Within PBEsol, a neutral Bi-on-Te antisite (next to 3 Mn) in a sheet of MnBi2Te4 (under +0.8% of biaxial strain in its plane, 28-atom cell) is found to have a calculated E_LUMO − E_HOMO of 0.000 eV.

Within PBE, a Pb dopant on an In site (site 3 of 3) in GaIn₃N₄ in No. 6 (8.33% Pb-doped) is found to have a calculated E_LUMO − E_HOMO of 0.000 eV.

Within PBEsol, neutral C on the Ge site (next to 1 C) in Si₆Ge₃CSn₂ in No. 1 (calculated in a cell of 36 atoms) is found to have a calculated E_LUMO − E_HOMO of 0.000 eV.

A Ga dopant on a Zn site in ZnMgSe₂ in No. 166 (substitution level 1/7) was studied in PBEsol, where its calculated E_LUMO − E_HOMO equals 0.000 eV.

Within r2SCAN+D3(BJ), an As dopant on a S site (next to 3 Ti) in TiSnS₄ in No. 164 (6.25% As-doped) (remark: doubtful: the moment doesn't fit the electron count, so bands are partly filled on this k-mesh) is found to have a calculated E_LUMO − E_HOMO of 0.000 eV.

In substituting for Si in Ge3Si in P3m1 (1 in 9) was studied in PBE, where its calculated E_LUMO − E_HOMO equals 0.000 eV.

Within vdW-DF, a Fe dopant on a Co site in H₂CoO₂ in No. 12 (substitution level 1/10) is found to have a calculated E_LUMO − E_HOMO of 0.104 eV.

A neutral Sb-on-In antisite in InGaSb2 in P3m1 (36-atom cell) was studied in PBE+D3, where its calculated E_LUMO − E_HOMO equals 0.000 eV.

Sc substituting for Ca in CaCdGeP2 in P63mc (1 in 8) was studied in PBE, where its calculated E_LUMO − E_HOMO equals 0.000 eV.

A neutral F interstitial in HfZr3O8 in I-42m (24-atom cell) was studied in HSE06@PBE, where its calculated E_LUMO − E_HOMO equals 3.091 eV, its total spin moment per cell equals 1 μ_B and its largest on-site spin moment equals 0.314 μ_B.

Sb substituting for Si (next to 7 Co, 5 Ge and 1 Si) in Co2GeSi in P21 (12.5% Sb) was studied in PBEsol, where its calculated E_LUMO − E_HOMO equals 0.000 eV.

Within LDA, an I dopant on a S site (site 1 of 3) in Sn₂S₃Se in No. 156 (16.7% I-doped) is found to have a calculated E_LUMO − E_HOMO of 0.000 eV.

Al₂GaInAs₂Sb₂ in No. 6 ((001) biaxial strain ε_∥ = +1.2%, ordered-cell indexing) was studied in LDA, where its calculated E_LUMO − E_HOMO equals 0.035 eV.

Within PBE0, a neutral vacancy on the S sublattice in Ga₃InSe₃S in No. 156 (calculated in a cell of 32 atoms) is found to have a calculated E_LUMO − E_HOMO of 1.164 eV.

B substituting for Si in SnGe3Si2N8 in Imm2 (1 in 4) was studied in r2SCAN0, where its calculated E_LUMO − E_HOMO equals 0.000 eV, its total spin moment per cell equals 1 μ_B and its largest on-site spin moment equals 0.423 μ_B.

A B dopant on a C site (site 1 of 5) in SnSi₄C₅ in No. 160 (20% B-doped) was studied in PBEsol, where its calculated E_LUMO − E_HOMO equals 0.000 eV.

Neutral P on the Sb site (site 2 of 2) in In₄PAsSb₂ in No. 160 (calculated in a cell of 32 atoms) was studied in PBE, where its calculated E_LUMO − E_HOMO equals 0.000 eV.

A neutral vacancy on the S sublattice in MoWSSe₃ in No. 156 (calculated in a cell of 24 atoms) was studied in GFN1-xTB (tight binding), where its calculated E_LUMO − E_HOMO equals 0.114 eV.

Within HSEsol, an As dopant on a Se site in SiSeS in No. 50 (substitution level 1/16) is found to have a calculated E_LUMO − E_HOMO of 1.464 eV, a total spin moment per cell of 1 μ_B and a largest on-site spin moment of 0.351 μ_B.

A neutral Sn interstitial in Sn2SO3 in R-3m (24-atom cell) was studied in WC, where its calculated E_LUMO − E_HOMO equals 0.469 eV.

A neutral vacancy on the In sublattice (next to 4 Sb) in In₃AsSb₂ in No. 119 (calculated in a cell of 30 atoms) was studied in PBEsol, where its calculated E_LUMO − E_HOMO equals 0.000 eV.

A Sb dopant on a Te site (site 1 of 4) in MoW₃Se₄Te₄ in No. 8 (25% Sb-doped) was studied in LDA, where its calculated E_LUMO − E_HOMO equals 0.000 eV.

A C dopant on a N site (next to 6 Sc) in InSc₃N₄ in No. 123 (substitution level 1/16) was studied in PBEsol, where its calculated E_LUMO − E_HOMO equals 0.000 eV.

Within AM05, a neutral P-on-Al antisite (next to 4 As) in BAl3P2As2 in P3m1 (32-atom cell) is found to have a calculated E_LUMO − E_HOMO of 0.000 eV.

Within LDA, an Al dopant on a Si site in SiGe in No. 51 (biaxial ε_∥ = -1.2% in (100) ({110} in cubic indices), 1/16 substitution) is found to have a calculated E_LUMO − E_HOMO of 0.000 eV.

Neutral Mo on the Te site in MoWS₃Te in No. 156 (calculated in a cell of 24 atoms) was studied in HSE06, where its calculated E_LUMO − E_HOMO equals 0.031 eV, its total spin moment per cell equals 2 μ_B and its largest on-site spin moment equals 1.786 μ_B.

Within LDA, a neutral vacancy on the Si sublattice (site 2 of 3) in Ge₂Si₃ in No. 12 (calculated in a cell of 30 atoms) is found to have a calculated E_LUMO − E_HOMO of 0.000 eV.

Within r2SCAN, a neutral vacancy on the C sublattice (4-fold site) in PbSi₄C₅ in No. 82 (calculated in a cell of 30 atoms) (remark: doubtful) is found to have a calculated E_LUMO − E_HOMO of 0.000 eV.

Within HSE06, a neutral vacancy on the Ti sublattice (site 1 of 2) in Ti₂ZrHfO₈ in No. 6 (calculated in a cell of 24 atoms) is found to have a calculated E_LUMO − E_HOMO of 1.985 eV, a total spin moment per cell of 2 μ_B and a largest on-site spin moment of 0.902 μ_B.

Within PBEsol, Cl substituting for S (next to 5 Pb and 1 Sn) in Pb5SnS3Se3 in P1 (1 in 6) is found to have a calculated E_LUMO − E_HOMO of 0.000 eV.

Within PBEsol, AlB₂P₃ in No. 156 is found to have a calculated E_LUMO − E_HOMO of 0.000 eV.

Within PBE, Cr₂MnS₄ in No. 227 is found to have a calculated E_LUMO − E_HOMO of 0.182 eV.